Computed values

a-Si<sub>3</sub>N<sub>4</sub> with an areal density of 4.3 per nm² for NH<sub>2</sub> and 4.3 per nm² for NH, tetrakis(dimethylamido)hafnium adsorbed on a full inhibitor layer of acetic acid (bound by AcOH + NH2* → C2H3O2* + NH3; 4.3 per nm²), less one molecule per cell,, 10 Pa gas pressure, 1.16 nm² cell by transition-state theory on r²SCAN+rVV10 (remark: not checked against measurements; one patch of a glass that a learned potential made; the slab has a lower form; with estimated vibrations) → log10 θ<sub>eq</sub> of the intact molecule at 250 °C, neglecting reactions -7.1
HF_ads → F_ads + H_ads on the (111) surface of copper by r²SCAN+rVV10//rev-vdW-DF2 (remark: not checked against measurements) → ΔE<sub>rxn</sub> (species adsorbed separately) -0.61 eV
aqueous-phase silicon–nitrogen bond scission by two HF in silicon nitride modeled as the Si(OH)<sub>3</sub>-N(SiH<sub>3</sub>)<sub>2</sub> cluster, with 3 extra water molecules treated explicitly, 1 mol L⁻¹ preassembled etchant, via an associative pathway by ωB97M-V/SMD//B3LYP-D4 (remark: this method missed its lab check; ωB97M-V's Si-N barriers are far below those from measured etch rates) → gas-phase electronic contribution to the activation free energy at 25 °C 32.7 kJ/mol, implicit-solvent correction to the activation free energy at 25 °C -42.1 kJ/mol, ZPE contribution to ΔG‡ at 25 °C 14.6 kJ/mol, thermal enthalpy contribution to ΔG‡ at 25 °C -2.2 kJ/mol, entropic component of the activation free energy (−TΔS, 25 °C) 59.8 kJ/mol
monoclinic HfO<sub>2</sub> (P2<sub>1</sub>/c, #14), substitutional S on the O site, O site with Hf coordination number 3 and average bond distance 2.08 Å, supercell moment 1 μB for charge +1, 0 μB for charge 0 by r2SCAN (remark: it has rearranged away from the named sites; one charge is never the lowest (negative U); such energies were too low in their lab check) → E<sub>em</sub>^vert (e⁻ capture, initial q = +1) 2.48 eV, optical ionization energy (vertical) for electron detrapping from charge 0 4.57 eV
low-density non-crystalline InGaZnO<sub>4</sub> (mass density 4.75 g/cm³), O atom (bonded to 1 In and 3 Zn; 3.38 Å from the defect) at interstitial H (charge +1; as a hydroxyl; nearest metals In at 2.6 Å, In at 2.7 Å, Zn at 3.0 Å, Zn at 3.6 Å and Zn at 3.8 Å) by r2SCAN (remark: not checked against measurements; a learned potential made the glass; without the cell's charged background, about 0.2 eV higher per unit of positive charge; with the core hole its sign may differ) → O 1s binding energy shift in the initial-state approximation, relative to the O mean in the pristine film -0.51 eV, defect-induced initial-state shift in the O 1s binding energy of the same atom 0.03 eV
clean, distorted cubic TaN(100) surface, Si atom (in C3H10NSi; bonded to N and 3 C) of reacted SiMe3(NHSiMe3) (split into C3H10NSi (on Ta) and C3H9Si (on Ta)), surface coverage 0.65 nm⁻² by PBEsol ΔSCF on r²SCAN+rVV10 geometries (remark: not checked against measurements; the thin slab distorts; the surface is metastable, as it has a lower form; the slab is probably too thin, so it may be 0.4 eV off; other products may be lower) → core-level Si 2p3/2 binding-energy shift (relative to Si bonded to N and 3 C in gaseous SiMe3(NHSiMe3), after adding the adsorbate-free surface's work function) -1.41 eV
rutile SnO2 (P42/mnm), Re on Sn's site, charge +3, atom: O with 1 Re at 1.88 Å and 2 Sn at 2.23 Å, 1.9 Å from the defect by r²SCAN ΔSCF (remark: such values missed their lab check; less sure, as charge may have moved towards the hole) → E<sub>B</sub>(O 1s) − E<sub>B</sub>(O 1s, perfect crystal) 1.63 eV, screening contribution to the O 1s binding-energy shift with respect to the pristine crystal -0.77 eV
amorphous ternary oxide containing gallium and zinc in a mole ratio of 1 to 2, Zn atom (bonded to 4 O; 3.42 Å from the defect) at an O vacancy holding one H (charge +1; as H on metal; the missing O was bonded to 1 Ga and 3 Zn; nearest metals Ga at 1.8 Å, Zn at 1.9 Å, Zn at 2.4 Å, Zn at 3.0 Å and Zn at 3.2 Å) by r2SCAN (remark: such values missed their lab check; a learned potential made the glass) → ⁶⁷Zn quadrupole coupling constant (C_Q) 40.9 MHz, asymmetry parameter of the nuclear quadrupole interaction 0.12
gaseous MoF4Cl⁻, triplet, anion of: chlorotetrafluoromolybdenum by ωB97X-D3(BJ) → maximum bond angle θ(F-Mo-F) 120 deg
clean (100)-oriented TiN surface, reaction Ru(EtCp)2 → C14H17Ru* + H* (by C-H scission, on the surface's metal atoms; Ru(EtCp)2 = bis(ethylcyclopentadienyl)ruthenium) at a full inhibitor layer of aniline (bound by aniline → C6H6N* + ½ H2; 4.5 per nm²), 10 Pa gas pressure, 1.78 nm² cell by transition-state theory on r²SCAN+rVV10 (remark: not checked against measurements; from a constrained structure, not a true saddle; the final products' energy is unknown; with estimated vibrations) → log10(r<sub>net</sub> / s⁻¹) per site at 150 °C, competing reactions neglected -28.5, log10(r<sub>net</sub> / s⁻¹) per site at 250 °C, competing reactions neglected -23.3, log10(r<sub>net</sub> / s⁻¹) per site at 350 °C, competing reactions neglected -19.6
gas-phase reaction Ru(cymene) + Si(OH)(NH2)3 → RuH(OSi(NH2)3)(cymene), second reactant: a molecular model of a silanol on nitride; surface modeled: silicon nitride; cymene: p-cymene by ωB97X-D3(BJ) → separation between the H and O atoms of the second reactant's reacting bond 0.96 Å, Mayer bond order (MBO) of the reactive H–O bond in the second reactant 0.94
wurtzite Al<sub>0.67</sub>Sc<sub>0.33</sub>N with 4.17% Si on the cation sublattice and 4.17% C on the anion sublattice, fully relaxed, single Al<sub>30</sub>Sc<sub>16</sub>Si<sub>2</sub>C<sub>2</sub>N<sub>46</sub> SQS by r²SCAN+rVV10 → mean in-plane Born effective charge of Al (plane normal to c) 2.63 e, average Born effective charge of Al, ∥ c 2.74 e, mean in-plane Born effective charge of Sc (plane normal to c) 3.02 e, average Born effective charge of Sc, ∥ c 3.34 e, mean in-plane Born effective charge of Si (plane normal to c) 3.21 e, average Born effective charge of Si, ∥ c 3.16 e